With G0W0@r²SCAN, we obtain for KCuO2 in Cmcm (start: r²SCAN) a r2SCAN-based G0W0 direct–fundamental gap difference of 0.41 eV.
With DFT-r2SCAN, we obtain for Mg2ZnSe2S in Cmc21 a density ρ of 3.53 g/cm^3, an energy above the convex hull of competing phases of 30 meV atom⁻¹ and a crystal binding energy relative to isolated atoms of 3.45 eV atom⁻¹.
Calculations on smithsonite (zinc carbonate) with derived from HSE06, and from the study of doping limits (r²SCAN, against HSE06's band edges) yield an energy difference between the n-type and p-type doping limits of 3.34 eV.
With DFT-r2SCAN, we obtain for TaCuGe24Si32P6 in P1 a formation energy of 0.05 eV atom⁻¹.
With DFT-r2SCAN, we obtain for a (20-25)-oriented surface of Ce2NiRh3 in R-3m a work function Φ of 3.10 eV.
Calculations on tetragonal zircon bismuth vanadate in I4_1/amd with DFT-HSE06 yield a calculated bandgap energy of 3.74 eV.
Calculations on a (001)-oriented surface of Dy3Ni3Ga8 in Immm (treated as non-magnetic) with DFT-r2SCAN yield a work function Φ of 3.61 eV.
Calculations on LiGe in I4_1/a with r²SCAN+rVV10 yield a density ρ of 3.91 g/cm^3, an energy above the convex hull of competing phases of -21 meV atom⁻¹, a crystal binding energy relative to isolated atoms of 3.14 eV atom⁻¹ and a DOS at E_F of 0.06 per eV per atom. As measured, it has a density of 3.75 g/cm³.